Simulation summary

compound; symmetry; theory; remark; result
Ca2HgBr6; C2/m; HSE06+D3(BJ); doubtful; harmonic average of the effective mass of holes over crystal directions 1.109 m₀
Cd₂MgSTeSe; C2/c, no. 15; r2SCAN; doubtful; harmonic average of the effective mass of holes over crystal directions 0.410 m₀
Sr2CaSe3; Cmcm; r2SCAN; -; "harmonic average of the effective mass of holes over crystal directions 0.403 m₀; mixing energy relative to CaSe and SrSe in the P63/mmc structure 11.09 meV atom⁻¹"
ScIn4N5; I4/m; SCAN+rVV10; -; harmonic average of the effective mass of holes over crystal directions 0.542 m₀